Task: estimate the DFT-PBEsol result for In4SiS4 in Cc, no. 9 (-2% uniaxial deformation along [010]).
Answer: volume 24.4 Å³/atom

Task: estimate the AM05 result for Mg3PN3 in P6_3/mmc, no. 194 (external pressure of 1.5 GPa).
Answer: volume 13.1 Å³/atom